At the PET-MAD-S 1.6 (machine-learned potential) level, the (110) surface plane of bcc V (10.6-Å-thick slab) shows a surface energy of 2.6 J/m². Measurements on V (bcc, Im-3m) find a mean surface energy of 2.5 J/m².
At the PBEsol level, the (010) surface plane of monoclinic Ga2S3 in No. 9 (6.4-Å-thick slab) shows a surface energy of 0.4 J/m².
At the r²SCAN level, the (11-20) surface plane of trigonal CdMgTe2 in No. 156 (4.6-Å-thick slab) (remark: doubtful: it includes the strain energy of another functional's geometry) shows a surface energy of 0.3 J/m².
At the PET-OMat-S (machine-learned potential) level, the (111) surface of L12 Fe3Ni in Pm-3m (6.0 Å film) shows a surface energy of 2.1 J/m².
At the PET-MAD-S 1.6 (machine-learned potential) level, the (100) surface plane of orthorhombic IrPtGe2 in No. 31 (9.1-Å-thick slab) shows a surface energy of 1.5 J/m².
According to r²SCAN, the (110) surface of HfSiO4 in I41/amd (11.7 Å film) has a surface energy of 1.5 J/m².
According to PBE, the (100) surface of rutile VO2 in P42/mnm (6.9 Å film) has a surface energy of 0.5 J/m².
According to PET-MAD-S 1.6 (machine-learned potential), the (11-20) surface plane of rhombohedral Li4MgHg2Ge in No. 160 (9.1-Å-thick slab) has a surface energy of 0.6 J/m².
At the WC level, the (100) surface plane of tetragonal ZrCuSiP in No. 129 (5.3-Å-thick slab) shows a surface energy of 2.2 J/m².
At the revPBE+D3 level, the (110) surface plane of rock salt NaH (5.1-Å-thick slab) (remark: doubtful: it includes the strain energy of another functional's geometry) shows a surface energy of 0.8 J/m².
According to PBE+D3(BJ), the (100) surface plane of tetragonal Ga2Al3As5 in No. 119 (4.1-Å-thick slab) (remark: doubtful: it includes the strain energy of another functional's geometry) has a surface energy of 0.8 J/m².
According to LDA, the (100) surface plane of tetragonal Al3PAs2 in No. 119 (9.9-Å-thick slab) has a surface energy of 1.0 J/m².
According to PET-OMat-S (machine-learned potential), the (10-10) surface plane of hexagonal CdTe (8.1-Å-thick slab) has a surface energy of 0.2 J/m².
At the LAK level, the (100) surface of alpha-cristobalite SiO2 in P43212 (10.2 Å film) (remark: doubtful: it includes the strain energy of another functional's geometry) shows a surface energy of 2.2 J/m². Measurements on SiO2 (amorphous) find a mean surface energy of 0.259 J/m² (296 K, surface in air, HF solution calorimetry).
According to WC, the (001) surface plane of bct In (11.2-Å-thick slab) (remark: doubtful: it includes the strain energy of another functional's geometry) has a surface energy of 0.5 J/m². Experiment gives In (I4/mmm) a mean surface energy of 0.63 J/m² (generally measured just below the melting point).
At the PBE level, the (11-20) surface plane of trigonal CaGaAl2As in No. 156 (8.5-Å-thick slab) shows a surface energy of 0.6 J/m².
At the PET-OMat-S (machine-learned potential) level, the (11-20) surface plane of trigonal Sn2Si3C4Ge in No. 156 (5.2-Å-thick slab) shows a surface energy of 1.2 J/m².
According to PBE, the (010) surface of Cd3HgZnTe5 in Cm (6.8 Å film) (remark: doubtful: it includes the strain energy of another functional's geometry) has a surface energy of 0.3 J/m².
According to revPBE, the (100) surface of Sr2HfSnO6 in I4/m (11.4 Å film) (remark: doubtful: it includes the strain energy of another functional's geometry) has a surface energy of 1.1 J/m².
At the r2SCAN+D3(BJ) level, the (10-10) surface plane of trigonal Ca2NH in No. 164 (15.0-Å-thick slab) (remark: doubtful: it includes the strain energy of another functional's geometry) shows a surface energy of 1.1 J/m².
According to r2SCAN+D4, the (11-20) surface plane of rhombohedral In2Al3Sb5 in No. 160 (4.5-Å-thick slab) (remark: doubtful: it includes the strain energy of another functional's geometry) has a surface energy of 0.5 J/m².
According to PBE, the (110) surface plane of orthorhombic CrB4 in No. 71 (9.7-Å-thick slab) (remark: doubtful: it includes the strain energy of another functional's geometry) has a surface energy of 2.3 J/m².
According to PBE, the (11-20) surface plane of rhombohedral Ag2Cu2Al in No. 160 (8.4-Å-thick slab) (remark: doubtful: it includes the strain energy of another functional's geometry) has a surface energy of 0.9 J/m².
According to PBEsol+D3(BJ), the (11-20) surface plane of rhombohedral NaBiF4 in No. 166 (6.2-Å-thick slab) has a surface energy of 0.7 J/m².